DFT results

formula; case; method; remark; energy relative to the polar orthorhombic Pca2_1 film [meV per formula unit]
Hf0.5Zr0.5O2:Ca (Pca2₁, 3.12% cation-site substitution, 1.56% of O sites vacant for charge balance); Zr16Hf15CaO63 SQS supercell, one configuration, matched to the polar phase's (001) plane at +3% biaxial strain, own lowest-energy orientation; LDA; not checked against measurements; -24.3
tetragonal (P42/nmc) phase of ZrO2 doped with Gd on 6.25% of cation sites, with 1.56% of the O sites vacant for charge compensation; Zr30Gd2O63 SQS supercell, one configuration, matched to the polar phase's (001) plane at +2% biaxial strain, own lowest-energy orientation; r²SCAN+rVV10; "this method missed its lab check; the tetragonal cell is distorted, and is tetragonal only on average"; 6.3
antipolar orthorhombic Pbca Hf0.5Zr0.5O2 with a cerium cation fraction of 6.25%; Hf15Zr15Ce2O64 SQS supercell, one configuration, matched to the polar phase's (111) plane at -2% biaxial strain, own lowest-energy orientation; LDA; not checked against measurements; -12.1
antipolar orthorhombic Pbca Hf0.5Zr0.5O2 with a gallium cation fraction of 6.25% and a compensating oxygen-vacancy concentration of 1.56% of O sites; Hf15Zr15Ga2O63 SQS supercell, one configuration, matched to the polar phase's (001) plane at -1% biaxial strain, own lowest-energy orientation; LDA; not checked against measurements; -9.0
polar orthorhombic (Pca21) Hf0.5Zr0.5O2 with Y on 6.25% of the cation sites and compensating vacancies on 1.56% of the O sites; clamped to the polar phase's (001) plane at -1% biaxial strain, in its own lowest orientation, one quasi-random Hf15Zr15Y2O63 cell; LDA; not checked against measurements; 0.0
non-polar orthorhombic (Pbcn) HfO2; clamped to the polar phase's (011) plane at +1% biaxial strain, in its own lowest orientation; r²SCAN+rVV10; not checked against measurements; 126.5
tetragonal (P42/nmc) phase of ZrO2 doped with Y on 6.25% of cation sites, with 1.56% of the O sites vacant for charge compensation; Zr30Y2O63 SQS supercell, one configuration, matched to the polar phase's (001) plane at +2% biaxial strain, own lowest-energy orientation; HSE06 on r²SCAN+rVV10 geometries; "the same calculation in r2SCAN+rVV10 missed its lab check; the tetragonal cell is distorted, and is tetragonal only on average"; -5.8
polar orthorhombic (Pca21) HfO2 with Ce on 6.25% of the cation sites; clamped to the polar phase's (001) plane at -2% biaxial strain, in its own lowest orientation, one quasi-random Hf30Ce2O64 cell; HSE06 on r²SCAN+rVV10 geometries; not checked against measurements; -33.1
Hf0.5Zr0.5O2:Mg (Pca2₁, 3.12% cation-site substitution, 1.56% of O sites vacant for charge balance); Zr16Hf15MgO63 SQS supercell, one configuration, matched to the polar phase's (111) plane at +3% biaxial strain, own lowest-energy orientation; r²SCAN+rVV10; not checked against measurements; 0.0
antipolar orthorhombic (Pbca) HfO2 with Ti on 6.25% of the cation sites; clamped to the polar phase's (111) plane at 0% biaxial strain, in its own lowest orientation, one quasi-random Hf30Ti2O64 cell; r²SCAN+rVV10; not checked against measurements; -16.4
tetragonal (P42/nmc) phase of HfO2 doped with Sr on 3.12% of cation sites, with 1.56% of the O sites vacant for charge compensation; Hf31SrO63 SQS supercell, one configuration, matched to the polar phase's (111) plane at +2% biaxial strain, own lowest-energy orientation; r2SCAN; "the same calculation in r2SCAN+rVV10 missed its lab check; the tetragonal cell is distorted, and is tetragonal only on average"; 19.5
ZrO2 in the tetragonal P42/nmc phase with 6.25% germanium substitution on the cation sublattice; Zr30Ge2O64 SQS supercell, one configuration, matched to the polar phase's (111) plane at 0% biaxial strain, own lowest-energy orientation; r²SCAN+rVV10; this method missed its lab check; -17.0
antipolar orthorhombic (Pbca) Hf0.5Zr0.5O2 with Ti on 6.25% of the cation sites; clamped to the polar phase's (111) plane at +2% biaxial strain, in its own lowest orientation, one quasi-random Hf15Zr15Ti2O64 cell; r2SCAN; not checked against measurements; 14.4
antipolar orthorhombic Pbca Hf0.5Zr0.5O2 with a scandium cation fraction of 6.25% and a compensating oxygen-vacancy concentration of 1.56% of O sites; Hf15Zr15Sc2O63 SQS supercell, one configuration, matched to the polar phase's (111) plane at +3% biaxial strain, own lowest-energy orientation; LDA; not checked against measurements; -1.9
antipolar orthorhombic Pbca HfO2 with a calcium cation fraction of 3.12% and a compensating oxygen-vacancy concentration of 1.56% of O sites; Hf31CaO63 SQS supercell, one configuration, matched to the polar phase's (111) plane at -2% biaxial strain, own lowest-energy orientation; r²SCAN+rVV10; not checked against measurements; -25.2
Hf0.5Zr0.5O2 in the orthorhombic Pbcn structure; Hf16Zr16O64 SQS supercell, one configuration, matched to the polar phase's (001) plane at -3% biaxial strain, own lowest-energy orientation; r²SCAN+rVV10; not checked against measurements; 19.2
ZrO2:Sr (3.12 cat%) in the monoclinic P21/c phase with compensating V_O on 1.56% of sites; Zr31SrO63 SQS supercell, one configuration, matched to the polar phase's (001) plane at +2% biaxial strain, own lowest-energy orientation; HSE06 on r²SCAN+rVV10 geometries; not checked against measurements; -84.8
antipolar orthorhombic Pbca ZrO2 with a scandium cation fraction of 6.25% and a compensating oxygen-vacancy concentration of 1.56% of O sites; Zr30Sc2O63 SQS supercell, one configuration, matched to the polar phase's (111) plane at +1% biaxial strain, own lowest-energy orientation; r²SCAN+rVV10; not checked against measurements; -6.5
tetragonal (P42/nmc) phase of ZrO2 doped with Al on 6.25% of cation sites, with 1.56% of the O sites vacant for charge compensation; Zr30Al2O63 SQS supercell, one configuration, matched to the polar phase's (111) plane at 0% biaxial strain, own lowest-energy orientation; PBEsol; the same calculation in r2SCAN+rVV10 missed its lab check; 2.6
antipolar orthorhombic Pbca ZrO2 with a calcium cation fraction of 3.12% and a compensating oxygen-vacancy concentration of 1.56% of O sites; Zr31CaO63 SQS supercell, one configuration, matched to the polar phase's (001) plane at 0% biaxial strain, own lowest-energy orientation; PBEsol; not checked against measurements; -8.2
antipolar orthorhombic Pbca Hf0.5Zr0.5O2 with a gadolinium cation fraction of 6.25% and a compensating oxygen-vacancy concentration of 1.56% of O sites; Hf15Zr15Gd2O63 SQS supercell, one configuration, matched to the polar phase's (111) plane at +3% biaxial strain, own lowest-energy orientation; r²SCAN+rVV10; not checked against measurements; -13.5
antipolar orthorhombic Pbca ZrO2 with a titanium cation fraction of 6.25%; Zr30Ti2O64 SQS supercell, one configuration, matched to the polar phase's (001) plane at +2% biaxial strain, own lowest-energy orientation; r²SCAN+rVV10; not checked against measurements; -7.6
antipolar orthorhombic Pbca HfO2 with a silicon cation fraction of 6.25%; Hf30Si2O64 SQS supercell, one configuration, matched to the polar phase's (001) plane at -3% biaxial strain, own lowest-energy orientation; r²SCAN+rVV10; not checked against measurements; -30.8
O-deficient orthorhombic Pca2_1 HfO2 with uncompensated vacancies on 1.56% of the O sites; clamping: polar-phase (111) plane at +2% biaxial strain, orientation: lowest in energy for this phase, cell: Hf32O63; HSE06 on r²SCAN+rVV10 geometries; not checked against measurements; -0.1
non-polar orthorhombic (Pbcn) HfO2 with Al on 6.25% of the cation sites and compensating vacancies on 1.56% of the O sites; clamped to the polar phase's (001) plane at -3% biaxial strain, in its own lowest orientation, one quasi-random Hf30Al2O63 cell; LDA; not checked against measurements; 39.1
tetragonal (P42/nmc) Hf0.5Zr0.5O2 with Al on 6.25% of the cation sites and compensating vacancies on 1.56% of the O sites; clamped to the polar phase's (111) plane at -2% biaxial strain, in its own lowest orientation, one quasi-random Hf15Zr15Al2O63 cell; r²SCAN+rVV10; "this method missed its lab check; the polar phase is strongly distorted; the tetragonal cell is distorted, and is tetragonal only on average"; -13.6
HfO2:Mg (3.12 cat%) in the monoclinic P21/c phase with compensating V_O on 1.56% of sites; Hf31MgO63 SQS supercell, one configuration, matched to the polar phase's (111) plane at -2% biaxial strain, own lowest-energy orientation; HSE06 on r²SCAN+rVV10 geometries; "not checked against measurements; the monoclinic phase is strongly distorted"; -21.9
antipolar orthorhombic (Pbca) HfO2 with uncompensated vacancies on 3.12% of the O sites; clamped to the polar phase's (001) plane at 0% biaxial strain, in its own lowest orientation, Hf32O62 cell; LDA; not checked against measurements; -20.1
antipolar orthorhombic Pbca HfO2 with a barium cation fraction of 3.12% and a compensating oxygen-vacancy concentration of 1.56% of O sites; Hf31BaO63 SQS supercell, one configuration, matched to the polar phase's (001) plane at +1% biaxial strain, own lowest-energy orientation; PBEsol; not checked against measurements; -21.8
ZrO2 in the polar orthorhombic Pca2_1 phase; polar-phase (001) in-plane lattice, ε_∥ = +3%, this phase in its lowest-energy epitaxial orientation; r²SCAN+rVV10; not checked against measurements; -19.7
Hf0.5Zr0.5O2 in the tetragonal P42/nmc phase with 6.25% silicon substitution on the cation sublattice; Hf15Zr15Si2O64 SQS supercell, one configuration, matched to the polar phase's (111) plane at 0% biaxial strain, own lowest-energy orientation; HSE06 on r²SCAN+rVV10 geometries; "the same calculation in r2SCAN+rVV10 missed its lab check; the tetragonal cell is distorted, and is tetragonal only on average"; -18.6
monoclinic (P21/c) HfO2 with Sc on 6.25% of the cation sites and compensating vacancies on 1.56% of the O sites; clamped to the polar phase's (001) plane at -3% biaxial strain, in its own lowest orientation, one quasi-random Hf30Sc2O63 cell; r2SCAN; not checked against measurements; -51.0